Computed values

We ran DD-r²SCAN on W on Hf's site next to a vacancy of O in monoclinic HfO2 (P21/c) (on the O site with 3 Hf neighbours at a mean 2.08 Å, net spin 2 μB at charge +2 and 1 μB at charge +1, in a metastable form at charge +2 and +1) and found that its (2+/+) level relative to the valence band maximum is 3.85 eV and its (2+/+) level's depth below the conduction band minimum is 2.73 eV.
We ran hybrid DFT (HSE06) on isolated silicon adatom on an unsupported 2H-WSe2 monolayer (remark: a charge is only barely stable; such values missed their lab check) and found that its (2+/+) level relative to the valence band maximum is 0.13 eV, its (2+/+) level's depth below the conduction band minimum is 1.95 eV and its Fermi-level position of the +2/+1 charge-state transition, with the vacuum level as zero is -5.34 eV.
We ran DD-RSH-CAM on Bi on Ti's site in tetragonal PbTiO3 (P4mm) (remark: spin-orbit coupling matters here, and is left out; this method missed its lab check) and found that its (+/-) level relative to the valence band maximum is 1.19 eV and its (+/-) level's depth below the conduction band minimum is 2.67 eV.
When an added indium atom in amorphous SiOₓ at x = 1.75 (energetically preferred site of each cell, arithmetic mean over cells) is calculated with r²SCAN+rVV10 on r²SCAN geometries (remark: not checked against measurements; the glass is a bond-switching model; a charge between them is left out, as it didn't stay on the guest), the (3+/+) level relative to the valence band maximum is 0.06 eV.
We ran hybrid DFT (HSE06) on Au on the Ge site in rutile GeO2 (ground-state structure at each charge state q) (remark: not checked against measurements) and found that its (+/0) level relative to the valence band maximum is 1.94 eV, its shift per unit pressure of the (+1/0) defect level measured from the valence band edge, E_T − E_V is 27 meV/GPa and its pressure coefficient of the (+1/0) transition level relative to the conduction band, as depth below the CBM is 26 meV/GPa.
When vanadium (V, which isn't a vacancy) on Al's site in Al2SbAs (P-4m2) (an ordered alloy) is calculated with r²SCAN+rVV10 with HSE06 band edges (remark: spin-orbit coupling matters here, and is left out; less sure for a partly filled d or f shell; this method missed its lab check), the (0/-) level relative to the valence band maximum is 1.19 eV and the (0/-) level's depth below the conduction band minimum is 0.14 eV.
When Mg on Ga's site next to a vacancy of Ga in zinc-blende GaP (F-43m) (in its lowest form at each charge) is calculated with DFT (r2SCAN) (remark: the pair may not be bound; not checked against measurements), the (2-/3-) level relative to the valence band maximum is 1.00 eV, the shift per unit pressure of the (-2/-3) defect level measured from the valence band edge, E_T − E_V is 44 meV/GPa and the pressure coefficient of the (-2/-3) transition level relative to the conduction band, as depth below the CBM is -63 meV/GPa.
We ran r²SCAN with HSE06 band edges on Rh on the Pb site in rhombohedral TiZrPb2O6 (No. 160) (at the 3a Wyckoff position with 9 O nearest neighbours, average distance 2.77 Å) (remark: less sure for a partly filled d or f shell; a charge may not be stable; the host's gap is unsure) and found that its (+/0) level relative to the valence band maximum is 1.50 eV, its (+/0) level's depth below the conduction band minimum is 2.38 eV, its (0/-) level relative to the valence band maximum is 1.73 eV and its (0/-) level's depth below the conduction band minimum is 2.15 eV.
We ran hybrid DFT (HSE06) on a La–Ti defect pair (La_Zr–Ti_Hf) in ordered Hf0.5Zr0.5O2 (No. 7) (ordered phase of the alloy, minimum-energy defect configuration at each q) (remark: its two charges lie on unlike sites or axes; not checked against measurements) and found that its (-/2-) level relative to the valence band maximum is 3.91 eV, its shift per unit pressure of the (-1/-2) defect level measured from the valence band edge, E_T − E_V is 20 meV/GPa and its pressure coefficient of the (-1/-2) transition level relative to the conduction band, as depth below the CBM is -9 meV/GPa.
We ran r²SCAN+rVV10 with HSE06 band edges on Ru on the Pb site in rock-salt PbSe (No. 225) (remark: spin-orbit coupling matters here, and is left out; less sure for a partly filled d or f shell; a charge may not be stable; this method missed its lab check) and found that its (3+/2+) level relative to the valence band maximum is 0.02 eV, its (3+/2+) level's depth below the conduction band minimum is 0.70 eV, its (2+/+) level relative to the valence band maximum is 0.17 eV and its (2+/+) level's depth below the conduction band minimum is 0.55 eV.
We ran DD-RSH-CAM on K on the Be site in α-BeO (remark: a lower state may be missing; the host's gap may be too wide; this method missed its lab check) and found that its (2+/+) level relative to the valence band maximum is 1.91 eV, its (2+/+) level's depth below the conduction band minimum is 9.75 eV, its (+/0) level relative to the valence band maximum is 2.69 eV, its (+/0) level's depth below the conduction band minimum is 8.97 eV, its (0/-) level relative to the valence band maximum is 3.15 eV and its (0/-) level's depth below the conduction band minimum is 8.51 eV.
When interstitial H in Zn2SnO4 (P4122) is calculated with HSE06 + a hydrogenic model with r²SCAN's band mass (remark: a lower state may be missing; the host's gap may be too narrow), the (+/0) level relative to the valence band maximum is 3.28 eV and the (+/0) level's depth below the conduction band minimum is 0.03 eV.
We ran r²SCAN with HSE06 band edges on Co on the Li site in LiNbO3-type TaLiO3 (remark: less sure for a partly filled d or f shell; the host's gap is unsure; this method missed its lab check) and found that its (3+/2+) level relative to the valence band maximum is 1.35 eV, its (3+/2+) level's depth below the conduction band minimum is 4.08 eV, its (2+/+) level relative to the valence band maximum is 2.48 eV, its (2+/+) level's depth below the conduction band minimum is 2.96 eV, its (+/0) level relative to the valence band maximum is 4.09 eV and its (+/0) level's depth below the conduction band minimum is 1.34 eV.
We ran hybrid DFT (HSE06) on F on the Se site in cubic ordered ZnSe0.25S0.75 (No. 215) (alloy with an ordered atomic arrangement) (remark: the host's gap may be too narrow; this method missed its lab check) and found that its (+/-) level relative to the valence band maximum is 2.43 eV and its (+/-) level's depth below the conduction band minimum is 0.60 eV.
When Sn adatom on a freestanding InSe monolayer is calculated with r²SCAN+rVV10+SOC (remark: such values missed their lab check), the (2+/+) level relative to the valence band maximum is 0.27 eV, the (2+/+) level's depth below the conduction band minimum is 1.78 eV, the Fermi-level position of the +2/+1 charge-state transition, with the vacuum level as zero is -5.97 eV, the (+/0) level relative to the valence band maximum is 1.25 eV, the (+/0) level's depth below the conduction band minimum is 0.79 eV and the Fermi-level position of the +1/0 charge-state transition, with the vacuum level as zero is -4.99 eV.
When the Ta interstitial in hexagonal La2O3 (No. 164) is calculated with r²SCAN with HSE06 band edges (remark: a lower state may be missing; spin-orbit coupling matters here, and is left out; less sure for a partly filled d or f shell; r2SCAN misplaces the host's 4f levels; the host's gap may be too narrow), the (+/0) level relative to the valence band maximum is 4.15 eV, the (+/0) level's depth below the conduction band minimum is 1.14 eV, the (0/-) level relative to the valence band maximum is 4.59 eV and the (0/-) level's depth below the conduction band minimum is 0.70 eV.
We ran dielectric-dependent range-separated hybrid r²SCAN on F_ad on free-standing puckered single-layer SnSe (remark: such values missed their lab check) and found that its (+/-) level relative to the valence band maximum is 0.75 eV, its (+/-) level's depth below the conduction band minimum is 1.44 eV and its Fermi-level position of the +1/-1 charge-state transition, with the vacuum level as zero is -4.33 eV.
When Na on the Al site in sapphire (Al2O3) (N↑ − N↓ equivalent to 2 μB at q = +2 and 3 μB at q = +1, higher-lying local minimum at q = +1) is calculated with DD-r²SCAN (remark: the spin is unsure), the (2+/+) level relative to the valence band maximum is 1.29 eV and the (2+/+) level's depth below the conduction band minimum is 8.86 eV.
We ran hybrid DFT (HSE06) on Pd on Cd's site in zinc-blende CdTe (F-43m) (remark: spin-orbit coupling matters here, and is left out; less sure for a partly filled d or f shell; a charge may not be stable) and found that its (-/2-) level relative to the valence band maximum is 1.57 eV and its (-/2-) level's depth below the conduction band minimum is 0.01 eV.
We ran r²SCAN with HSE06 band edges on Cd on the Al site in monoclinic ordered Sc0.125Al0.875N (No. 8) (ordered-alloy cell, site 2a, N coordination number 4, mean interatomic distance to these N atoms 1.91 Å) (remark: the host's gap may be too narrow; this method missed its lab check) and found that its (0/-) level relative to the valence band maximum is 1.19 eV and its (0/-) level's depth below the conduction band minimum is 4.15 eV.
When interstitial Pt in a-SiCN:H with 39 at.% H (energetically preferred site of each cell, arithmetic mean over cells) is calculated with r²SCAN+rVV10 on r²SCAN geometries (remark: not checked against measurements; the glass is a bond-switching model), the (2+/0) level relative to the valence band maximum is 0.44 eV and the (0/-) level relative to the valence band maximum is 3.03 eV.
When the Ni interstitial in CuAu-I Ga0.5Al0.5As (alloy with an ordered atomic arrangement) is calculated with G0W0 from r²SCAN + r²SCAN relaxation energies (remark: a lower state may be missing; less sure for a partly filled d or f shell; not converged with the cell's size; not checked against measurements), the (+/0) level relative to the valence band maximum is 0.56 eV.
We ran r²SCAN with HSE06 band edges on Ag on the In site in cubic ordered In0.25Al0.75P (No. 215) (alloy with an ordered atomic arrangement) (remark: less sure for a partly filled d or f shell; may be too deep; the host's gap may be too narrow) and found that its (+/0) level relative to the valence band maximum is 0.31 eV and its (+/0) level's depth below the conduction band minimum is 2.10 eV.
We ran DFT (r2SCAN) on Ag on the Ti site in tetragonal TiSrO3 (No. 140) (N↑ − N↓ equivalent to 2 μB at q = -1 and 1 μB at q = -2) (remark: depends on the cell's size; may include a distortion of the host itself; this method missed its lab check) and found that its (-/2-) level relative to the valence band maximum is 1.19 eV and its (-/2-) level's depth below the conduction band minimum is 1.12 eV.
We ran hybrid DFT (HSE06) on Sb on the Si site in sinoite (Si2N2O) (N↑ − N↓ equivalent to 1 μB at q = -2 and 0 μB at q = -3, higher-lying local minimum at q = -2) (remark: one charge is never the lowest (negative U); the same atoms are lower as another defect) and found that its (2-/3-) level relative to the valence band maximum is 5.21 eV and its (2-/3-) level's depth below the conduction band minimum is 1.39 eV.
We ran G0W0 from r²SCAN + r²SCAN relaxation energies on the Ar interstitial in zircon-type HfSiO4 (remark: the carriers may be the host's own; a lower state may be missing; the guest may have taken a host atom's site; the host's gap may be too narrow; the carriers probably lie mostly on the host's atoms; not converged with the cell's size; not checked against measurements) and found that its (2+/0) level relative to the valence band maximum is 1.92 eV.
We ran hybrid DFT (HSE06) on the Zn interstitial in orthorhombic Sb2Se3 (No. 62) (remark: a lower state may be missing; this method missed its lab check) and found that its (2+/0) level relative to the valence band maximum is 0.92 eV and its (2+/0) level's depth below the conduction band minimum is 0.52 eV.
When Fe on B's site in Al7BN8 (Cm) (an ordered alloy) is calculated with r²SCAN with HSE06 band edges (remark: less sure for a partly filled d or f shell; the host's gap may be too narrow; this method missed its lab check), the (+/0) level relative to the valence band maximum is 0.73 eV, the (+/0) level's depth below the conduction band minimum is 4.35 eV, the (0/-) level relative to the valence band maximum is 3.24 eV and the (0/-) level's depth below the conduction band minimum is 1.85 eV.
When B on the As site in luzonite Ga0.75Al0.25As (alloy with an ordered atomic arrangement) is calculated with hybrid DFT (HSE06) (remark: may be too deep), the (-/2-) level relative to the valence band maximum is 0.48 eV and the (-/2-) level's depth below the conduction band minimum is 1.19 eV.
When a Sn vacancy defect in rutile SnO2 (N↑ − N↓ equivalent to 2 μB at q = -2 and 1 μB at q = -3) is calculated with DD-r²SCAN (remark: one charge is never the lowest (negative U)), the (2-/3-) level relative to the valence band maximum is 2.91 eV and the (2-/3-) level's depth below the conduction band minimum is 1.08 eV.
We ran hybrid DFT (HSE06) on La on the Zr site in monoclinic ZrO2 (No. 14) (N↑ − N↓ equivalent to 1 μB at q = 0 and 0 μB at q = -1) (remark: the same atoms are lower as another defect) and found that its (0/-) level relative to the valence band maximum is 0.77 eV and its (0/-) level's depth below the conduction band minimum is 4.52 eV.
We ran DFT (r2SCAN) on La on Zr's site next to N on O's site in ZrSiO4 (I41/amd) (in its lowest form at each charge) (remark: the spin is unsure; the pair may not be bound; not checked against measurements) and found that its (0/-) level relative to the valence band maximum is 1.29 eV, its shift per unit pressure of the (0/-1) defect level measured from the valence band edge, E_T − E_V is 0 meV/GPa and its pressure coefficient of the (0/-1) transition level relative to the conduction band, as depth below the CBM is 28 meV/GPa.